First-principles data

1L-WSSe (Se side down) in contact with Mo(111) | r2SCAN+rVV10 | unrelaxed work of adhesion 1.10 J/m2 | vertical separation dz at the interface 2.29 angstrom | work function Φ of the contact 4.08 eV | vacuum level shift on adding the 2D layer 0.645 eV
SrNiTeO6 (space group P312) | DFT (r2SCAN) | ε∞ (r2SCAN) 4.74
aluminium tantalate (space group Pbcn), partner: Ni(111) | a learned potential, on a structure that it relaxed and DFT didn't | MLIP work of adhesion Wad with Ni(111) (MLIP-relaxed structure, no DFT relaxation) 1.33 J/m2 | wetting ratio with Ni(111) from a machine-learned potential (structure relaxed with that potential, not with DFT) 0.28 | MLIP interfacial energy with Ni(111) (MLIP-relaxed geometry, no DFT relaxation) 2.59 J/m2
CuAlTe2(110) covered by ZnTe(110) | r2SCAN+rVV10 | ideal work of separation 0.939 J/m2 | minimum interfacial distance 2.54 angstrom | interface dipole -0.143 eV
IrGe–SiGe(100) interface | r2SCAN with HSE06 band edges | barrier height ΦBn 0.835 eV | barrier height ΦBp 0.200 eV
P63mc MoN(10-11) on Im-3m Ta(110) | r2SCAN+rVV10 | ideal work of separation 4.91 J/m2 | minimum interfacial distance 1.98 angstrom | contact potential difference Φ(film) − Φ(substrate) -1.01 eV
GaSb/In0.8125Al0.1875As on In0.555Ga0.445As(110) | HSE06+SOC | conduction band offset Ec(second layer) − Ec(first layer) -0.501 eV | valence band offset Ev(first layer) − Ev(second layer) 0.870 eV | calculated band gap Eg of the first layer 0.404 eV | calculated band gap Eg of the second layer 0.774 eV
junction between In0.1875Ga0.8125As0.25Sb0.75 and AlAs grown on In0.49Ga0.51As(001) | HSE06+SOC | conduction band offset Ec(second layer) − Ec(first layer) 0.0220 eV | valence band offset Ev(first layer) − Ev(second layer) 1.19 eV | calculated band gap Eg of the first layer 0.461 eV | calculated band gap Eg of the second layer 1.67 eV
HfMo2(111) covered by Fe3C(010) | r2SCAN+rVV10 | ideal work of separation 4.73 J/m2 | minimum interfacial distance 2.19 angstrom | contact potential difference Φ(film) − Φ(substrate) -0.498 eV
Fm-3m NaBr(100) on P3121 BaZnO2(01-12) | r2SCAN+rVV10 with HSE06 band edges | valence band offset Ev(film) − Ev(substrate) -1.06 eV | conduction band offset Ec(film) − Ec(substrate) 0.297 eV
junction between InGaAs (31.25% In) and GaAsSb (25% Sb) grown on In0.375Al0.625As(001) | HSE06+SOC | conduction band offset Ec(second layer) − Ec(first layer) 0.262 eV | valence band offset Ev(first layer) − Ev(second layer) -0.239 eV | calculated band gap Eg of the first layer 0.719 eV | calculated band gap Eg of the second layer 0.742 eV
junction between AlGaN (12.5% Al) and InGaN (31.25% In) grown on In0.125Ga0.875N(0001) | HSE06+SOC | conduction band offset Ec(second layer) − Ec(first layer) -0.880 eV | calculated band gap Eg of the first layer 3.25 eV
amorphous P0.8Al0.2O2.3 on GaN | r2SCAN with hybrid band edges (remark: a learned potential made the glass) | valence band offset (VBO, hole barrier) 1.19 eV
Mo2C(101)/BAs(111)A interface, fit 3 | r2SCAN+rVV10 with HSE06 band edges (remark: this method failed a lab check: a barrier's change between two metals on one substrate) | barrier height ΦBn 1.26 eV | barrier height ΦBp 0.494 eV
Fe5Co4Al (space group P4/nmm) | DFT (r2SCAN) | highest magnetic moment on any atom 2.98 Bohr magnetons | magnetization 2.05 T | magnitude of the spin polarisation P at the Fermi energy 14 % | magnetic energy difference ΔE = E_other − EFM (lowest-energy other order) 92 meV per magnetic atom
rhombohedral Al2O3(01-12) covered by Au(111) | r2SCAN+rVV10 | minimum interfacial distance 2.42 angstrom | interface dipole 0.751 eV
CdF2(111) covered by RuB2(110) | r2SCAN+rVV10 | minimum interfacial distance 1.44 angstrom | interface dipole 0.230 eV
AlN(10-10) covered by ZrRu(110) | r2SCAN+rVV10 (remark: this method failed a lab check: work of separation) | ideal work of separation 2.60 J/m2
Co2MnGa(100) covered by WC(10-10) | r2SCAN+rVV10 | ideal work of separation 6.02 J/m2 | minimum interfacial distance 1.97 angstrom | contact potential difference Φ(film) − Φ(substrate) 1.16 eV
monoclinic MoO2(100) covered by LaB6(111) | r2SCAN+rVV10 | ideal work of separation 1.88 J/m2 | minimum interfacial distance 1.47 angstrom | contact potential difference Φ(film) − Φ(substrate) -0.355 eV
InPO4(011) covered by MgS(100) | r2SCAN+rVV10 | ideal work of separation 1.12 J/m2 | minimum interfacial distance 1.94 angstrom | interface dipole -1.69 eV
MgPSe3/PtO2 heterobilayer | r2SCAN+rVV10 | E_bind 14.6 meV/Å² | interfacial distance 3.13 angstrom | interface dipole -0.164 eV
Ge(100) covered by AgIn5Se8(001) | r2SCAN+rVV10 | ideal work of separation 0.503 J/m2 | minimum interfacial distance 2.60 angstrom | interface dipole 0.180 eV
BaHfN2(001) covered by SrS(100) | r2SCAN+rVV10 | ideal work of separation 1.08 J/m2 | minimum interfacial distance 2.94 angstrom | interface dipole 1.70 eV